First-principles data

[r2SCAN meta-GGA] zinc-doped SiGe (F-43m) with a dopant concentration of 7.3×10²⁰ atoms/cm³ (3.12% of the germanium replaced), ordered alloy phase, periodic dopants in the neutral charge state, undoped r2SCAN lattice vectors, spin-orbit effects omitted (remark: the same calculation in HSE06 missed its lab check): m_opt (pristine host, rigid-band model, equal hole density) = 0.347 m₀, unscreened ħω_p (undoped host, rigid bands, same hole concentration) = 2.41 eV
[r2SCAN meta-GGA] rhodium interstitial in amorphous GeSe2, net charge -1, mean of per-cell minimum-energy sites (remark: this method missed its lab check; a learned potential made the glass; the guest binds to a flaw of the glass in some cells): nearest-neighbour distance from Rh = 2.38 Å
[ωB97X-D3(BJ)] the gas-phase addition MoO2Br2 + SiCl(CH3)3 → MoO(Si(CH3)3(O))Br2Cl: q(Mo) (Hirshfeld, product) = 0.83 e, q(Si) (Hirshfeld, product) = 0.44 e
[DFT-LDA] a (001) superlattice of perovskite CaTiO3 and CaHfO3, 1 and 1 cation planes in turn, stress-free, space group P21, pseudocubic axes a ≤ b (remark: the same calculation in r2SCAN+rVV10 missed its lab check; the cell is polar, so this may be a frozen ferroelectric's response): polar soft-mode frequency ω_SM along a = 91 1/cm, polar soft-mode frequency ω_SM along b = 119 1/cm, frequency of the c-polarised soft phonon = 126 1/cm, Δε_soft/ε_ion along a = 0.37, Δε_soft/ε_ion along b = 0.16, proportion of the ionic dielectric response along c arising from the soft phonon = 0.15
[non-spin-polarized r²SCAN+rVV10//rev-vdW-DF2 in VASP] splitting of SiClCH2CHCH2* into SiCH2CHCH2* and Cl* on the CoSi2(110) facet (remark: the same calculation in rev-vdW-DF2 missed its lab check; these minima needn't be the lowest): E_a (forward, from the last local minimum before the TS) = 0.349 eV, reverse barrier height measured from the first local minimum past the saddle point = 0.626 eV
[r²SCAN+rVV10 on r²SCAN geometries] extra Rb atom in porous OSG (SiCOH) with CH3:Si = 2:3, averaged over the lowest-energy site in each cell (remark: not checked against measurements; the glass is a bond-switching model; charge or spin leaves the guest in some cells): donor level (+1/0) above E_v = 5.26 eV
[PBEsol ΔSCF on HSE06+D3(BJ) geometries] a-Al2O3 on monolayer WSe2, O atom (bonded to 1 H at 0.96 Å and 1 Al at 1.76 Å with an angle of 111°; 2.9 Å from the defect's centre; 0.9 Å into the amorphous Al2O3 from the interface) at an O dangling bond (backed by one Al) (charge -1; 1.7 Å into the amorphous Al2O3 from the interface) in a stack (remark: atoms' shifts narrowly missed their lab check; one small model of the interface; includes a wider rearrangement of the stack; a bond of the stack has broken; the defect has rebonded away from its first site): O 1s core-level shift with respect to the mean binding energy in the interior of a-Al2O3 without the defect = -1.40 eV, ΔE_init(O 1s) relative to the mean binding energy inside defect-free a-Al2O3 = -1.26 eV, final-state shift ΔE_FS(O 1s) vs. the mean line inside a-Al2O3 without the defect = -0.14 eV
[LAK on r²SCAN geometries] amorphous In-Ga-O with In:Ga = 2:1, In atom (bonded to 5 O and 1 H; to 6 O without the defect; 2.03 Å from the defect) at an O vacancy holding one H (charge -1; as H on metal; the missing O was bonded to 2 In and 2 Ga; nearest metals In at 1.9 Å, Ga at 2.1 Å, In at 2.2 Å, Ga at 2.3 Å and Ga at 3.4 Å) (remark: such values missed their lab check, which had only other elements; a learned potential made the glass; it may ionize in a larger cell; metals trap two of the electrons, and in HSE06 such forms are almost never as stable as charge +1; includes a lasting rearrangement of the glass): ¹¹⁵In quadrupolar coupling constant C_Q = -285 MHz
[LAK on r²SCAN geometries] amorphous Ga-Zn-O with Ga:Zn = 1:1, O atom (bonded to 1 Ga and 2 Zn at 1.88 to 1.92 Å), quenched sample no. 6, free of defects (remark: such values missed their lab check; a learned potential made the glass): ¹⁷O quadrupolar coupling constant C_Q = 4.15 MHz
[DFT (PBEsol)] Ge(100)-(2×1), with one SH and one H on each dimer, and every SH on the same side of the row, band of the bend of SH bonded to Ge and Hf (the lower in wavenumber of 2 such; one mode per cell) at the reacting site after the step S-H* + HfCl4 → S-HfCl3* + HCl, 1.3 nm² cell (remark: not checked against measurements; the product may have lower forms): absolute IR intensity A per cell (E-field perpendicular to the surface) = 0.1 km/mol
[DD-r²SCAN] wurtzite AlN (P63mc), interstitial Al, net spin 1 μB at charge 0 and 0 μB at charge -1, in a metastable form at charge -1 (remark: such barriers missed their lab check, and real ones can be far lower): electron capture barrier E_b (classical, CCD, initial charge state q = 0) = 0.00 eV, Marcus-theory energy barrier to electron capture, initial charge 0 = 0.00 eV
[G0W0@ωB97X-D3(BJ)//ωB97X-D3(BJ)] gaseous HfCp2Br2, name: dibromobis(cyclopentadienyl)hafnium (remark: not checked against measurements): binding energy of occupied level 13 counted down from the HOMO, degenerate levels counted once = 18.5 eV, binding energy of occupied level 14 counted down from the HOMO, degenerate levels counted once = 22.7 eV, binding energy of occupied level 15 counted down from the HOMO, degenerate levels counted once = 22.7 eV, binding energy of occupied level 16 counted down from the HOMO, degenerate levels counted once = 22.9 eV, binding energy of occupied level 17 counted down from the HOMO, degenerate levels counted once = 23.0 eV, binding energy of occupied level 18 counted down from the HOMO, degenerate levels counted once = 27.5 eV
[r²SCAN on HSE06 geometries] monoclinic ZrO2 (P21/c), F on O's site next to Ti on Zr's site, charge 0, spin 1/2, on the O site with 3 Zr at a mean 2.09 Å, about C1 symmetry, nucleus: Zr with 7 O at 2.06 to 2.29 Å, 3.38 Å from the atom with the most spin (remark: hardly checked against measurements for such a metal; the isotropic part is numerically unsure by about 3 MHz; the isotropic part lacks core polarization; in a test radical the isotropic part was over 25% off the all-electron value): ⁹¹Zr Fermi contact term A_iso = -3.86 MHz
[HISS] C (Fd-3m), substitutional selenium atom (Se_C), net magnetization 0 μB (q = +2), 1 μB (q = +1) (remark: such values missed their lab check): full width at half maximum of the emission band at 0 K for hole capture at charge +1 = 0.42 eV
[rev-vdW-DF2] the reaction 2 Co(tmeda)Cl2(g) + 13 AlH3(N(CH3)3)(g) → Co2Al9(s) + 4 AlCl(g) + 13 N(CH3)3(g) + 4 C2H4(g) + 4 HCN(g) + 51/2 H2(g), tmeda: tetramethylethylenediamine (remark: this method missed its lab check, putting depositions too far uphill): reaction energy without zero-point or thermal corrections = 10.08 eV, reaction free energy at 200 °C with each gas at 1 bar = -15.31 eV, reaction free energy at 300 °C with each gas at 1 bar = -19.95 eV, reaction free energy at 400 °C with each gas at 1 bar = -24.63 eV
[r2SCAN meta-GGA] O-deficient site (V_O) with added S close to the a-SiO2/a-InGaZnO4 interface, d_int = 6.4 Å (in a-InGaZnO4, from interface #1) (remark: one site in one model; not checked against measurements): binding energy with respect to atomic S (positive = exothermic binding), q = +1 → +1 = 3.34 eV, binding energy with respect to atomic S (positive = exothermic binding), q = 0 → 0 = 4.53 eV
[r2SCAN meta-GGA] NbSi2 (P6_222), hafnium substituting for niobium (Hf_Nb), chemical potentials bounded by the elemental phases or spontaneous vacancy formation, competing compounds not considered (remark: not checked against measurements): solution energy of Hf under Nb-rich conditions, relative to bulk Hf = 0.21 eV, solution energy of Hf under Si-rich conditions, relative to bulk Hf = -1.39 eV
[r²SCAN+rVV10 + transition-state theory with a kT/h prefactor] near-interface trivalent germanium (two Ge back bonds, one O back bond), Al2O3 on Ge(001), 0.3 Å into the Ge from interface 2, the lower (001) face of Ge against Al2O3, total charge 0, reaction: Ge-H + H′2 → Ge-H′ + HH′ (remark: one path at one site in one model; more than one step, with one saddle converged; not checked against measurements): decadic logarithm of the forward rate constant in 1/s, corrected for zero-point energy, at 125 °C = -7.6, decadic logarithm of the forward rate constant in 1/s, corrected for zero-point energy, at 400 °C = 1.0, decadic logarithm of the ZPVE-corrected rate constant of the reverse reaction in s⁻¹ at 125 °C = -7.6, decadic logarithm of the ZPVE-corrected rate constant of the reverse reaction in s⁻¹ at 400 °C = 1.0
[ωB97M-V/SMD//B3LYP-D4] silicon–silicon bond cleavage of SiH3–SiH3 by water in aqueous solution, modelling silicon, no further explicit waters, etchant at 1 mol/L, direct path with no adduct (remark: this method missed its lab check; the change with temperature is unreliable): effective activation Gibbs energy at 80 °C (maximum rise above the lowest preceding minimum, reactants included) = 178.7 kJ/mol, lg(k/s⁻¹) per bond from Eyring theory in pure H2O at 80 °C = -13.6, effective activation Gibbs energy at 160 °C (maximum rise above the lowest preceding minimum, reactants included) = 185.3 kJ/mol, lg(k/s⁻¹) per bond from Eyring theory in pure H2O at 160 °C = -9.4
[r²SCAN+rVV10] aminated monoclinic HfO2(001) with 3.8 bridging NH2 and 3.8 bridging OH per nm², gain peak (mostly the N-H stretch of weakly hydrogen-bonded NH bonded to two Hf and Si) in the infrared difference spectrum (after less before, reacting groups only, field normal to the surface, 20 cm-1 line width) of the step N-H* + SiMe3(NMe2) → N-SiMe3* + HNMe2, cell area 1.1 nm² (remark: not checked against measurements; the product may have lower forms): per-cell gain in infrared absorption intensity, given as that of one equally tall line = 3.2 km/mol
[optB88-vdW on rev-vdW-DF2 geometries] bare β-Ga2O3(010), ordered monolayer of the alcohol C4H10O (R-OH → RO* + H*, R = butyl, H* on a surface anion) (remark: not checked against measurements; the uncoated surface has a lower, rebuilt form; a small difference, which magnifies errors; at one density or more, includes a rearrangement of the surface): energy change per molecule added on taking the packing density from 1.46 to 2.91 per nm² (negative if energy is released) = -1.9 eV, energy change per molecule added on taking the packing density from 2.91 to 4.37 per nm² (negative if energy is released) = -2.0 eV
[r²SCAN+rVV10] amorphous InGaZnO4 with 6.9 OH per nm², band of the skeletal bend at Al bonded to C and three O (mixed with the Ga-O stretch of O bonded to Al, Ga and Zn; the higher in wavenumber of 2 such; one mode per cell) at the reacting site before the step O-AlMe(OiPr)* + H2O → O-Al(OH)(OiPr)* + CH4 (earlier: AlMe2(OiPr) monomer binds at O-H and loses Me as CH4), 1.2 nm² cell (remark: such values missed their lab check in r2SCAN+rVV10; one small patch, and a learned potential made the glass; less sure, as it couples to atoms that were held): band position (harmonic approximation) = 528 1/cm, harmonic wavenumber ν̃ of the deuterated analogue (D instead of H) = 515 1/cm
[RPBE//rev-vdW-DF2] elementary step (CH3)2NNH2* → CH3N(CH2)NH2* + H* on PF3-covered Rh(111) with 3.0 preadsorbed PF3 per nm², surface cell area 1.01 nm² (remark: the barrier may be too high, as the path starts above the reactants' lowest state; the layer rearranges into a higher form than its reference, and a lower one may exist): reaction barrier measured from the adsorbed reactant = 1.41 eV, ΔΔE_TS (covered − clean, each vs. gas phase) = 0.50 eV
[HSE06 hybrid DFT] alpha-quartz SiO2 (P3221), Hf on Si's site next to interstitial F, net spin 0 μB at charge +1 and 1 μB at charge 0, in a metastable form at charge 0 (remark: it has rearranged away from the named sites; the same atoms are lower as another defect): donor level (+1/0) above E_v = 0.87 eV, donor level (+1/0) below E_c = 6.95 eV